Computed values

Compound, Space group, Functional, States at Fermi level with spin-orbit coupling [per eV per atom]
Ti2TaMo3, Cmmm, r2SCAN, 1.52